DFT results

Bi2O2Se [I4/mmm] / DFT (PBE) (remark: without LO-TO splitting) / ω_max(Γ) 422 cm-1
NbMo [Cmmm], +1.5% biaxial strain in the (100) plane / PET-OMat-S (machine-learned potential) / cell volume per atom 17.2 Å³/atom
beta-NiMn / DFT (PBEsol) / total magnetic moment per atom 2.16 μB per atom
Au2CuSn [P3m1], at 8 GPa / MACE-MPA-0 (machine-learned potential) / cell volume per atom 17.5 Å³/atom